Calculated properties

Formula, Symmetry, Theory, Ionization potential [eV]
ZnAlAsTe (112̄0), No. 160, r2SCAN+rVV10, 5.44